Simulation summary

* anatase titanium(IV) oxide (No. 141), +2% uniaxial strain along [110], other dimensions held: DFT (PBEsol) minimum optical phonon frequency ω_min at the Γ point (imaginary modes negative) 109.4 1/cm
* Pt-In compound PtIn₄ (No. 229): SevenNet-0 (machine-learned potential) minimum optical phonon frequency ω_min at the Γ point (imaginary modes negative) -29.45 1/cm